Computed values

| compound | symmetry | method | volume [Å³ per atom] |
|---|---|---|---|
| WMo2ReS8 | P3m1 | PBE+D3(BJ) | 17 |